Computed values

[PBEsol+DMFT] post-perovskite iron(III) oxide: computed VBM–CBM gap = 3.38 eV; vs measured: Fe2O3 (R-3c): band gap 2.3 eV